When the (11-20) surface plane of La₂LuScO₆ in P3m1 (3.7-Å-thick slab) is calculated with r2SCAN+rVV10, the surface energy is 0.93 J m⁻².